| formula | case | functional | remark | mean length of the stretching bonds [Å] |
|---|---|---|---|---|
| amorphous SiO2 with 4.1 OH per nm² | band of the Si-O stretch of O bonded to Mo and Si (mixed with the symmetric Mo-O stretch of O bonded to Mo and Si; the higher in wavenumber of 2 such; one mode per cell) at the reacting site before the step O-H* + (O)2MoCl3* → (O)3MoCl2* + HCl (earlier: MoCl5 binds at O-H and loses Cl as HCl, then the grafted group loses Cl as HCl to another O-H), 1.5 nm² cell | r2SCAN+rVV10 | one small patch, and a learned potential made the glass | 1.647 |